{"formula": "monoclinic ZrO2", "case": "La substitutional on Zr, charge 0, spin 1/2, about C1 symmetry, nucleus: Zr with 7 O at 2.03 to 2.33 Å, 3.93 Å from the atom with the most spin", "xc": "HSE06 hybrid DFT", "remark": "a lower, rearranged state exists; the isotropic part is numerically unsure by about 3 MHz; the isotropic part lacks core polarization", "principal ⁹¹Zr hyperfine value (smallest in size) [MHz]": -2.36, "principal ⁹¹Zr hyperfine value (middle in size) [MHz]": -2.46, "principal ⁹¹Zr hyperfine value (largest in size) [MHz]": -13.6}
{"formula": "HfZrO4", "sg": "#7", "case": "Al substitutional on Hf adjacent to an O monovacancy, polar orthorhombic phase, Hf and Zr in alternate (001) planes, charge 0, spin 1/2, on the O site with 2 Hf and 2 Zr at a mean 2.19 Å, about C1 symmetry, nucleus: Zr with 6 O at 2.03 to 2.26 Å, 3.52 Å from the atom with the most spin", "xc": "HSE06 hybrid DFT", "remark": "hardly checked against measurements for such a metal; much of the isotropic part may be the PAW potential's error; the isotropic part is numerically unsure by about 3 MHz; the orbital term is left out, and may be large; the isotropic part lacks core polarization", "principal ⁹¹Zr hyperfine value (smallest in size) [MHz]": -42.5, "principal ⁹¹Zr hyperfine value (middle in size) [MHz]": -51.9, "principal ⁹¹Zr hyperfine value (largest in size) [MHz]": -85.9}